Simulation summary

Calculations on an As<sub>Te</sub> center in Ga<sub>4</sub>TeS<sub>3</sub> (space group P3m1) (1 in 4) with DFT (LDA) (remark: doubtful: it includes the strain energy of another functional's geometry) yield an energy of substitution of 0.13 eV.